Calculated properties

[hybrid DFT (HSE06)] NbNiSi (space group Imma): mean density of states in a window of roughly ±0.4 eV centred on E_F = 0.455 states/eV per atom
[r²SCAN-L] FeCo2Pt (space group No. 123), Ni-for-Co substitution, 1 in 16: mean density of states in a window of roughly ±0.4 eV centred on E_F = 0.861 states/eV per atom, spin polarization near E_F = -54.61 %, total magnetic moment per cell = 51.73 μ_B, max. atomic spin moment m_s = 2.870 μ_B
[DFT (PBEsol)] ScFe4Al8 (space group I4/mmm), neutral Al vacancy (14-fold site), 26-atom cell: mean density of states in a window of roughly ±0.4 eV centred on E_F = 0.644 states/eV per atom, spin polarization near E_F = -24.57 %, total magnetic moment per cell = 9.951 μ_B, max. atomic spin moment m_s = 1.452 μ_B
[DFT (r2SCAN)] V3W (space group P4/mmm), Mo substituting for W, 1 in 8: mean density of states in a window of roughly ±0.4 eV centred on E_F = 1.302 states/eV per atom
[r²SCAN+SOC] YRh6Si4 (space group No. 187): mean density of states in a window of roughly ±0.4 eV centred on E_F = 0.354 states/eV per atom
[DFT (PBEsol)] Ag3GeS4 (space group I-42m), Se substituting for S, 1 in 16: mean density of states in a window of roughly ±0.4 eV centred on E_F = 0.505 states/eV per atom
[vdW-DF-cx] TiTaCN (space group R3m), neutral C vacancy, 28-atom cell: mean density of states in a window of roughly ±0.4 eV centred on E_F = 0.383 states/eV per atom
[DFT (r2SCAN)] Ba3LaTi4O12 (space group No. 123): mean density of states in a window of roughly ±0.4 eV centred on E_F = 0.200 states/eV per atom